Calculations on La4N2Te2Se in C2/m, no. 12 with r2SCAN+SOC yield a hole-band spin splitting of 0.00 meV, a valence-band spin-splitting constant of 0.00 eV Å, a conduction-band spin splitting of 0.00 meV and a k-linear conduction-band spin-splitting coefficient of 0.00 eV Å.
Calculations on Ca(SCN)2·2H2O in Pnma with r2SCAN+SOC yield a hole-band spin splitting of 0.00 meV, a valence-band spin-splitting constant of 0.00 eV Å, a conduction-band spin splitting of 0.00 meV and a k-linear conduction-band spin-splitting coefficient of 0.00 eV Å.
Calculations on CsBaPSe4 in P21/m with r2SCAN+SOC yield a hole-band spin splitting of 0.00 meV, a valence-band spin-splitting constant of 0.00 eV Å, a conduction-band spin splitting of 0.00 meV and a k-linear conduction-band spin-splitting coefficient of 0.00 eV Å.
Calculations on NaScSiO4 in Pnma, no. 62 with r2SCAN+SOC yield a hole-band spin splitting of 0.00 meV, a valence-band spin-splitting constant of 0.00 eV Å, a conduction-band spin splitting of 0.00 meV and a k-linear conduction-band spin-splitting coefficient of 0.00 eV Å.
With r2SCAN+SOC, we obtain for Tl2HgSnCl4 in C2/m, no. 12 a hole-band spin splitting of 0.00 meV, a valence-band spin-splitting constant of 0.00 eV Å, a conduction-band spin splitting of 0.00 meV and a k-linear conduction-band spin-splitting coefficient of 0.00 eV Å.
Calculations on Li2UMo2O10 in P-1 with r2SCAN+SOC yield a hole-band spin splitting of 0.00 meV, a valence-band spin-splitting constant of 0.00 eV Å, a conduction-band spin splitting of 0.00 meV and a k-linear conduction-band spin-splitting coefficient of 0.00 eV Å.
With r2SCAN+SOC, we obtain for Pb2ThCl8 in Cm, no. 8 a hole-band spin splitting of 3 meV and a conduction-band spin splitting of 61 meV.
Calculations on CuAl3As2Se2 in P-4m2, no. 115 with r2SCAN+SOC yield a hole-band spin splitting of 1 meV, a valence-band spin-splitting constant of 0.06 eV Å and a conduction-band spin splitting of 0.00 meV.
With r2SCAN+SOC, we obtain for C5H4O3 in P212121, no. 19 a hole-band spin splitting of 2 meV and a conduction-band spin splitting of 0.00 meV.
With r2SCAN+SOC, we obtain for CaAg2ZrF8 in Pmmm a hole-band spin splitting of 0.00 meV, a valence-band spin-splitting constant of 0.00 eV Å, a conduction-band spin splitting of 0.00 meV and a k-linear conduction-band spin-splitting coefficient of 0.00 eV Å.
With r2SCAN+SOC, we obtain for Ba3SrTa2O9 in P-3m1 a hole-band spin splitting of 0.00 meV, a valence-band spin-splitting constant of 0.00 eV Å, a spin-orbit split-off energy of the conduction band of 0.28 eV, a conduction-band spin splitting of 0.00 meV and a k-linear conduction-band spin-splitting coefficient of 0.00 eV Å.
Calculations on LaH(CN2) in P21/m with r2SCAN+SOC yield a hole-band spin splitting of 0.00 meV, a valence-band spin-splitting constant of 0.00 eV Å, a conduction-band spin splitting of 0.00 meV and a k-linear conduction-band spin-splitting coefficient of 0.00 eV Å.
Calculations on SrYAuTe3 in P21/m, no. 11 with r2SCAN+SOC yield a hole-band spin splitting of 0.00 meV, a valence-band spin-splitting constant of 0.00 eV Å, a conduction-band spin splitting of 0.00 meV and a k-linear conduction-band spin-splitting coefficient of 0.00 eV Å.
With r2SCAN+SOC, we obtain for C16H10I2O2 in C2/c, no. 15 a hole-band spin splitting of 0.00 meV, a valence-band spin-splitting constant of 0.00 eV Å, a conduction-band spin splitting of 0.00 meV and a k-linear conduction-band spin-splitting coefficient of 0.00 eV Å.
With r2SCAN+SOC, we obtain for Sr2CoNbO6 in Fm-3m a hole-band spin splitting of 0.00 meV, a valence-band spin-splitting constant of 0.00 eV Å, a conduction-band spin splitting of 0.00 meV and a k-linear conduction-band spin-splitting coefficient of 0.00 eV Å.
With r2SCAN+SOC, we obtain for Cs3AlTi2O7 in C2/c, no. 15 a hole-band spin splitting of 0.00 meV, a valence-band spin-splitting constant of 0.00 eV Å, a conduction-band spin splitting of 0.00 meV and a k-linear conduction-band spin-splitting coefficient of 0.00 eV Å.